When LiBe2GaSe4 (space group Pc, no. 7) is calculated with r²SCAN+rVV10, the total magnetic moment per atom is 0.00 Bohr magnetons per atom.